Calculated properties

With LDA, we obtain for WTaC2 in R-3m (+2.25% shear deformation between [11-20] and [0001]) a mean distance to the nearest neighbour of 2.162 Å, a shortest distance from W to its first shell of neighbours of 2.156 Å and a longest distance from W to its first shell of neighbours of 2.197 Å.
Calculations on ordered Mg0.5Zn0.5SnO3 in R3 (in the unit cell of MgZnGe2O6) with PBEsol yield a mean distance to the nearest neighbour of 1.935 Å and a mean distance from the Sn site to its 6 nearest neighbours of 2.020 Å.
With PBEsol, we obtain for L12 Pt3Ti in Pm-3m (+1% biaxial strain in (110), no Poisson relaxation) a mean distance to the nearest neighbour of 2.756 Å, a shortest distance from Ti to its first shell of neighbours of 2.756 Å and a longest distance from Ti to its first shell of neighbours of 2.784 Å.
Calculations on ZnAgPt6 in P4/mmm (+1% uniaxial deformation along [100], cell otherwise fixed) with PBEsol yield a mean distance to the nearest neighbour of 2.736 Å, a shortest distance from Pt to its first shell of neighbours of 2.720 Å and a longest distance from Pt to its first shell of neighbours of 2.818 Å.
Calculations on a sheet of C (-0.5% biaxial strain in its plane) with r2SCAN yield a mean distance to the nearest neighbour of 1.411 Å, a height between the outermost atoms of 0.000 Å, a shortest distance from C to its first shell of neighbours of 1.411 Å and a longest distance from C to its first shell of neighbours of 1.411 Å.
With PBEsol, we obtain for TaTi in Cmmm (-2.4% uniaxial deformation along [100], cell otherwise fixed) a mean distance to the nearest neighbour of 2.785 Å, a shortest distance from Ti to its first shell of neighbours of 2.785 Å and a longest distance from Ti to its first shell of neighbours of 2.786 Å.
With PBEsol, we obtain for Al3C2Si in P6_3/mmc (in the unit cell of Ti3C2Si) a mean distance to the nearest neighbour of 2.161 Å and a mean distance from the Al site to its first shell of neighbours of 2.079 Å.
With LDA, we obtain for Sb4AlGaN3P3 in P3m1 (on the lattice of In4AlGaN3P3) a mean distance to the nearest neighbour of 2.214 Å and a mean distance from the Sb site to its first shell of neighbours of 2.406 Å.
With LDA, we obtain for Pt2CoFeB4 in Pm (in the unit cell of FeCoNi2B4) a mean distance to the nearest neighbour of 1.892 Å and a mean distance from the Pt site to its 7 nearest neighbours of 2.219 Å.
Calculations on a 2D slab of GaAgSeTe (in the unit cell of InGaSeTe) with PBEsol yield a mean distance to the nearest neighbour of 2.501 Å, a height between the outermost atoms of 4.469 Å and a mean distance from the Ag site to its 4 nearest neighbours of 2.441 Å.
Calculations on NbTiHf2N4 in Cmmm (+1% biaxial strain in (001), no Poisson relaxation) with PBEsol yield a mean distance to the nearest neighbour of 2.193 Å, a shortest distance from N to its first shell of neighbours of 2.169 Å and a longest distance from N to its first shell of neighbours of 2.268 Å.
Calculations on In in R-3m with PBEsol (remark: doubtful) yield a mean distance to the nearest neighbour of 3.139 Å, a lattice constant a of 3.568 Å, a lattice constant c of 7.106 Å and a mean distance from the In site to its 6 nearest neighbours of 3.139 Å.
With PBEsol, we obtain for a sheet of InGaS2 (on the lattice of InGaSe2) a mean distance to the nearest neighbour of 2.473 Å, a height between the outermost atoms of 4.750 Å and a mean distance from the S site to its 3 nearest neighbours of 2.473 Å.
Calculations on A15 OsMo3 in Pm-3n (+2.4% biaxial strain in (001), no Poisson relaxation) with PBEsol yield a mean distance to the nearest neighbour of 2.574 Å, a shortest distance from Os to its first shell of neighbours of 2.777 Å and a longest distance from Os to its first shell of neighbours of 2.828 Å.
Calculations on Pb2Rh3S2 in R-3m (+2% biaxial strain in (0001), no Poisson relaxation) with PBEsol yield a mean distance to the nearest neighbour of 2.478 Å, a shortest distance from Rh to its first shell of neighbours of 2.316 Å and a longest distance from Rh to its first shell of neighbours of 2.316 Å.
Calculations on AlPS4 in P-42c (+3% biaxial strain in (001), no Poisson relaxation) with PBE+D3(BJ) yield a mean distance to the nearest neighbour of 2.116 Å, a shortest distance from P to its first shell of neighbours of 2.082 Å and a longest distance from P to its first shell of neighbours of 2.082 Å.
Calculations on Ni7PdGe7Si in Pm (+1.6% biaxial strain in (001), no Poisson relaxation) with PBE yield a mean distance to the nearest neighbour of 2.382 Å, a shortest distance from Ni to its first shell of neighbours of 2.307 Å and a longest distance from Ni to its first shell of neighbours of 2.948 Å.
Calculations on HgGeSeTe in P4/mmm (in the unit cell of HgSnSeTe) with PBEsol yield a mean distance to the nearest neighbour of 2.945 Å and a mean distance from the Ge site to its 6 nearest neighbours of 2.988 Å.
Calculations on AlCu2ScO4 in P-3m1 (in the unit cell of ScCu2GaO4) with PBE yield a mean distance to the nearest neighbour of 1.926 Å and a mean distance from the Al site to its 6 nearest neighbours of 2.031 Å.
With PBE+D3(BJ), we obtain for SnHfS4 in P3m1 (on the lattice of SnPtS4) a mean distance to the nearest neighbour of 2.539 Å and a mean distance from the Hf site to its 6 nearest neighbours of 2.526 Å.
Calculations on HfNbN2 in P4/mmm (+2% uniaxial strain along [100], other dimensions held) with PBEsol yield a mean distance to the nearest neighbour of 2.220 Å, a shortest distance from Hf to its first shell of neighbours of 2.220 Å and a longest distance from Hf to its first shell of neighbours of 2.239 Å.
Calculations on ordered HgS0.5Te0.5 in P-4m2 (+1% biaxial strain in (001), no Poisson relaxation) with r2SCAN yield a mean distance to the nearest neighbour of 2.682 Å, a shortest distance from S to its first shell of neighbours of 2.634 Å and a longest distance from S to its first shell of neighbours of 2.634 Å.
With PBE, we obtain for Fe3Pt in P4/mmm (in the unit cell of MnFe3) a mean distance to the nearest neighbour of 2.444 Å and a mean distance from the Pt site to its 8 nearest neighbours of 2.444 Å.
With r2SCAN, we obtain for AlAuSSe in Cc (in the unit cell of AgAlSSe) a mean distance to the nearest neighbour of 2.314 Å and a mean distance from the Au site to its 4 nearest neighbours of 2.777 Å.